LaYAg2Sb4 [P4mm] / r2SCAN+rVV10 / colour CIELAB (L*): 73 / colour CIELAB (a*): 0.00 / colour CIELAB (b*): -2 / colour CIELAB (C*): 2
Ni2CuIn intermetallic [Pmmn, #59] / DFT (r2SCAN) / colour CIELAB (L*): 79 / colour CIELAB (a*): 0.00 / colour CIELAB (b*): 5 / colour CIELAB (C*): 5
Ti5GaAl4 [P4/mmm] / DFT (r2SCAN) / colour CIELAB (L*): 75 / colour CIELAB (a*): 0.00 / colour CIELAB (b*): 0.00 / colour CIELAB (C*): 0.00
CuCaSrGeSi2 [Fmmm, #69] / DFT (r2SCAN) / colour CIELAB (L*): 71 / colour CIELAB (a*): -1 / colour CIELAB (b*): -4 / colour CIELAB (C*): 4
NaCeAu2P2 [P-3m1] / DFT (r2SCAN) / colour CIELAB (L*): 72 / colour CIELAB (a*): -1 / colour CIELAB (b*): 2 / colour CIELAB (C*): 2
yttrium magnesium antimonide (Y6Mg5Sb) [Cmmm, #65] / DFT (r2SCAN) / colour CIELAB (L*): 79 / colour CIELAB (a*): 2 / colour CIELAB (b*): 2 / colour CIELAB (C*): 3
yttrium indium arsenide (Y2InAs) [Cmcm, #63] / r2SCAN+rVV10 / colour CIELAB (L*): 68 / colour CIELAB (a*): 3 / colour CIELAB (b*): -1 / colour CIELAB (C*): 3
Pd2ZnIn4 intermetallic [R-3m, #166] / DFT (r2SCAN) / colour CIELAB (L*): 88 / colour CIELAB (a*): 3 / colour CIELAB (b*): -1 / colour CIELAB (C*): 3
Rh5Ir3 [Pmm2] / DFT (r2SCAN) / colour CIELAB (L*): 92 / colour CIELAB (a*): -1 / colour CIELAB (b*): 2 / colour CIELAB (C*): 3
holmium platinum germanide (HoPtGe2) [Immm, #71] / DFT (r2SCAN) / colour CIELAB (L*): 75 / colour CIELAB (a*): 0.00 / colour CIELAB (b*): 1 / colour CIELAB (C*): 1
BaYSn2 [P4/mmm] / DFT (r2SCAN) / colour CIELAB (L*): 73 / colour CIELAB (a*): 3 / colour CIELAB (b*): -4 / colour CIELAB (C*): 5
Rh2Ga5 intermetallic [C2/c, #15] / DFT (r2SCAN) / colour CIELAB (L*): 79 / colour CIELAB (a*): 2 / colour CIELAB (b*): 2 / colour CIELAB (C*): 2
potassium thallium ruthenium bromide (KTl2RuBr8) [P2/m, #10] / r2SCAN+rVV10 / colour CIELAB (L*): 45 / colour CIELAB (a*): -3 / colour CIELAB (b*): 1 / colour CIELAB (C*): 3
yttrium palladium platinum germanide (Y2Pd3PtGe4) [P-4m2, #115] / DFT (r2SCAN) / colour CIELAB (L*): 76 / colour CIELAB (a*): 10 / colour CIELAB (b*): 10 / colour CIELAB (C*): 14
yttrium copper selenide (Y3CuSe2) [C2/m, #12] / DFT (r2SCAN) / colour CIELAB (L*): 62 / colour CIELAB (a*): 5 / colour CIELAB (b*): 9 / colour CIELAB (C*): 11
CoRh3 intermetallic [Imm2, #44] / DFT (r2SCAN) / colour CIELAB (L*): 88 / colour CIELAB (a*): 0.00 / colour CIELAB (b*): 1 / colour CIELAB (C*): 1
Ag3GaAl intermetallic [Cmcm, #63] / DFT (r2SCAN) / colour CIELAB (L*): 88 / colour CIELAB (a*): 1 / colour CIELAB (b*): 1 / colour CIELAB (C*): 2
ZrPtAl intermetallic [P-62m, #189] / DFT (r2SCAN) / colour CIELAB (L*): 78 / colour CIELAB (a*): 1 / colour CIELAB (b*): -2 / colour CIELAB (C*): 2
calcium cobalt phosphide (CaCo2P2) [I4/mmm, #139] / DFT (r2SCAN) / colour CIELAB (L*): 73 / colour CIELAB (a*): -1 / colour CIELAB (b*): 5 / colour CIELAB (C*): 5
Sr2AgAu3In4 intermetallic [P-4m2, #115] / DFT (r2SCAN) / colour CIELAB (L*): 87 / colour CIELAB (a*): -3 / colour CIELAB (b*): 10 / colour CIELAB (C*): 11
PdNb2Se4S2 [C2/m, #12] / r2SCAN+rVV10 / colour CIELAB (L*): 67 / colour CIELAB (a*): 1 / colour CIELAB (b*): -2 / colour CIELAB (C*): 2
hafnium zinc germanide (HfZn2Ge) [P4/mmm, #123] / DFT (r2SCAN) / colour CIELAB (L*): 79 / colour CIELAB (a*): 0.00 / colour CIELAB (b*): -5 / colour CIELAB (C*): 5
MgPd14Zn intermetallic [P4/mmm, #123] / DFT (r2SCAN) / colour CIELAB (L*): 86 / colour CIELAB (a*): 1 / colour CIELAB (b*): 4 / colour CIELAB (C*): 4
Zn2InGa5 intermetallic [Immm, #71] / DFT (r2SCAN) / colour CIELAB (L*): 94 / colour CIELAB (a*): 0.00 / colour CIELAB (b*): -1 / colour CIELAB (C*): 1